Calculated properties

compound; system; method; remark; result
Q³ α-cristobalite SiO2(101) surface (4.9 SiOH nm⁻²); "band of the O-H stretch of hydrogen-bonded OH bonded to Si (the higher in wavenumber of 2 such; one mode per cell) at the reacting site before the step Ge-O-H* + HfCl4 → Ge-O-HfCl3* + HCl (earlier: GeCl4 binds at O-H and loses Cl as HCl, then H2O replaces the grafted group's Cl with OH, releasing HCl (three times)), in-plane cell area of 1.6 nm²"; GGA-PBEsol; "not checked against measurements; rough, from few k-points"; in-plane infrared intensity Ix + Iy per cell 530 km/mol
bare Mo(110); "band of the C-C stretch of C bonded to three C and Ru (mixed with the antisymmetric deformation of CH3 bonded to C; one mode per cell) at the reacting site after the step Ru(dmbd)(CO)3 → Ru(dmbd)(CO)2* + CO* (dmbd = 2,3-dimethylbutadiene), 1.1 nm² cell"; GGA-PBEsol; "not checked against measurements; the product may have lower forms"; IR intensity per cell with the field normal to the surface 3.0 km/mol
hydrogen-terminated silicon (100)-(2×1) with one hydrogen atom at each end of every dimer; "band of the C-C stretch of CH3 bonded to C (mixed with the rock of CH3 bonded to C; the higher in wavenumber of 2 such; one mode per cell) at the reacting site after the step Si-H* + Hf(NEtMe)4 → Si-NEtMe* + HfH(NEtMe)3, in-plane cell area of 1.2 nm²"; rev-vdW-DF2; "not checked against measurements; the product may have lower forms"; IR intensity per cell with the field normal to the surface 0.1 km/mol
NH2/NH-terminated β-Si3N4(0001) (6.0 NH2 nm⁻², 6.0 NH nm⁻²); "band of the bend of NH bonded to two Si (mixed with the antisymmetric Si-N stretch of NH bonded to two Si; the 2nd highest in wavenumber of 3 such; one mode per cell) at the reacting site after the step N-H* + HfI4 → N-HfI3* + HI, in-plane cell area of 1.5 nm²"; GGA-PBEsol; "not checked against measurements; the product may have lower forms"; IR intensity per cell with the field normal to the surface 22 km/mol
adsorbate-free Ge(100) with tilted dimers in a p(2×2) arrangement; band of the umbrella of CH3 bonded to N (2 modes per cell) at the reacting site after the step SiMe3(NMe2) → SiMe3* + NMe2*, in-plane cell area of 1.3 nm²; rev-vdW-DF2; "not checked against measurements; the product may have lower forms"; IR intensity per cell with the field normal to the surface 1.8 km/mol
adsorbate-free Ru(0001); "band of the skeletal bend at N bonded to two C and two Ru (mixed with the skeletal bend at Ru bonded to N and 9 Ru; the 3rd highest in wavenumber of 3 such; one mode per cell) at the reacting site before the step NMe2* → MeN=CH2* + H* (earlier: NMe2 is adsorbed alone), in-plane cell area of 1.0 nm²"; rev-vdW-DF2; not checked against measurements; IR intensity per cell with the field normal to the surface 0.1 km/mol
adsorbate-free amorphous InGaZnO4; band of the Ga-C stretch of CH3 bonded to Ga (one mode per cell) at the reacting site before the step AlMe2* → AlMe* + Me* (earlier: AlMe3 monomer dissociates at its bond to Me), in-plane cell area of 1.2 nm²; GGA-PBEsol; "not checked against measurements; one small patch, and a learned potential made the glass; rough, from few k-points"; in-plane infrared intensity Ix + Iy per cell 15 km/mol